Relaxed structures from a DFT study of the reaction SiH2I2* → SiHI2* + H* on Si-terminated PtSi(011) (axes b < a < c) precovered with 6.3 I per nm²

They can include metastable forms and reference structures, such as a clean host or a free molecule. Learned potentials proposed many of the starting structures, and made any amorphous part.

A slab (I10Pt48Si48), relaxed in rev-vdW-DF2 with the first 48 atoms held:
106
Lattice="13.2958 0 0 -5.9615 11.8844 0 0 0 27.5" pbc="T T F"
Si 6.135 1.099 6
Si 12.101 1.52 6
Si 1.321 4.07 6
Si 7.286 4.491 6
Si -3.494 7.041 6
Si 2.472 7.462 6
Si 4.988 10.012 6
Si -2.342 10.433 6
Pt 3.877 0.831 6.859
Pt 8.06 2.352 6.859
Pt -0.938 3.802 6.859
Pt 3.245 5.323 6.859
Pt 7.544 6.773 6.859
Pt -1.569 8.294 6.859
Pt 2.729 9.744 6.859
Pt 6.912 11.265 6.859
Pt 10.164 0.376 7.21
Pt 1.167 1.826 7.21
Pt 5.35 3.347 7.21
Pt 9.648 4.797 7.21
Pt 0.535 6.318 7.21
Pt 4.834 7.768 7.21
Pt -4.279 9.289 7.21
Pt 0.019 10.739 7.21
Si 7.906 0.108 8.069
Si 10.422 2.658 8.069
Si 3.091 3.079 8.069
Si 5.607 5.629 8.069
Si -1.723 6.051 8.069
Si 0.793 8.601 8.069
Si 6.758 9.022 8.069
Si -4.021 11.572 8.069
Si 4.608 0.151 9.099
Si 7.124 2.701 9.099
Si -0.206 3.122 9.099
Si 2.31 5.672 9.099
Si 8.275 6.093 9.099
Si -2.505 8.643 9.099
Si 3.461 9.065 9.099
Si 5.977 11.615 9.099
Pt 0.567 0.984 9.958
Pt 4.866 2.433 9.958
Pt 9.049 3.955 9.958
Pt 0.051 5.405 9.958
Pt 4.234 6.926 9.958
Pt 8.533 8.376 9.958
Pt -0.58 9.897 9.958
Pt 3.719 11.347 9.958
Pt 6.934 0.471 10.272
Pt 11.172 1.982 10.284
Pt 2.137 3.423 10.313
Pt 6.364 4.931 10.271
Pt -2.675 6.402 10.284
Pt 1.54 7.903 10.294
Pt 5.81 9.398 10.273
Pt -3.271 10.875 10.287
Si 2.855 1.283 11.125
Si 8.924 1.657 11.083
Si 4.13 4.613 11.094
Si 6.524 7.243 11.078
Si -0.695 7.577 11.115
Si 1.707 10.215 11.091
Si -1.958 4.279 11.162
Si 7.794 10.572 11.151
Si -0.453 1.252 12.229
Si 0.731 4.579 12.227
Si 9.18 7.561 12.235
Si -1.582 10.14 12.247
Si 5.554 1.635 12.289
Si 8.01 4.189 12.282
Si 3.218 7.157 12.268
Si 4.396 10.568 12.267
Pt 10.521 0.994 13.046
Pt 9.972 5.337 13.007
Pt 5.203 8.376 13.03
Pt -3.968 9.818 13.001
Pt 5.688 3.95 13.062
Pt 0.899 6.866 13.12
Pt 0.417 11.296 13.064
Pt 3.631 0.471 13.192
Pt 7.848 1.901 13.183
Pt 1.512 2.372 13.163
Pt 3.024 4.875 13.18
Pt 7.218 6.393 13.181
Pt -1.764 7.901 13.182
Pt 2.452 9.335 13.165
Pt -1.189 3.448 13.288
Pt 6.678 10.886 13.255
Si 9.816 3.141 14.127
Si 4.953 6.143 14.108
Si 7.416 8.712 14.12
Si 0.203 9.053 14.131
Si 2.694 11.629 14.1
Si 3.811 2.742 14.156
Si 0.796 0.5 14.511
Si -0.465 5.432 14.51
I -2.545 6.665 15.604
I -3.11 11.143 15.615
I 4.233 6.641 16.413
I 3.448 11.083 16.387
I 4.487 2.603 16.542
I 9.003 3.304 16.47
I -0.368 1.117 16.627
I 0.718 4.902 16.639
I 7.676 8.447 16.594
I -0.016 9.336 16.604
